- Mn substituting for Rh at the Σ3 (112)[11̄0] symmetric tilt grain boundary in RhAl with the CsCl structure, one solute per 0.87 nm² of boundary area: RPBE (remark: not checked against measurements) minimum segregation energy over all sites, relative to a substitutional site in bulk RhAl (negative if bound) 0.10 eV